| compound | symmetry | system | functional | remark | result |
|---|---|---|---|---|---|
| AuAlTe<sub>2</sub> (gold aluminum telluride) | I4/mcm | - | DFT-LDA | doubtful: it includes the strain energy of another functional's geometry | formation energy per atom 0.14 eV/atom |
| thortveitite-type Mg<sub>2</sub>As<sub>2</sub>O<sub>7</sub> | C2/m | (001) in-plane biaxial strain of +2%, no out-of-plane cell relaxation | PBE0@PBE | - | theoretical minimum direct energy gap 5.478 eV |
| Hg4SSeTe2 | Cm | - | PET-OMat-S (machine-learned potential) | - | formation energy per atom -0.14 eV/atom |
| GaAl<sub>4</sub>P<sub>5</sub> (gallium aluminum phosphide) | I-4m2 | biaxially strained by +0.5% in the (001) plane | GGA-PBE | without LO-TO splitting | highest Γ-point phonon frequency 463 cm^-1 |
| Ce3In | Pm-3m | +0.75% biaxial strain in the (110) plane | PET-OMat-S (machine-learned potential) | - | V/N 28.6 Å^3/atom |
| Mo4S7Se | Cm | +0.8% biaxial strain in the (100) plane | GFN1-xTB (tight binding) | doubtful: it relaxed to a cell whose proportions differ from the given one's by over 8% | V/N 18.5 Å^3/atom |
| Cu3In2AlO6 | P-3m1 | -0.5% biaxial strain in the (10-10) plane | GGA-PBEsol | - | V/N 12.4 Å^3/atom |
| Na<sub>2</sub>AgCuO<sub>4</sub> (sodium silver copper oxide) | Amm2 | - | GGA-PBE | - | length of lattice vector a 5.664 angstrom; unit cell dimension b 3.737 angstrom; unit-cell edge length c 11.14 angstrom; ρ 3.962 g/cm^3; mean NN distance 2.011 angstrom; shortest Na–X distance (X in the first shell) 2.352 angstrom |